DFT results

| formula | space group | case | method | remark | surface energy per unit area [J/m2] |
|---|---|---|---|---|---|
| Hf₂Zr₇ | P6̄2m, hexagonal | (101̄0) surface plane, 7.5 Å film | HSE | doubtful: it includes the strain energy of another functional's geometry | 1.9 |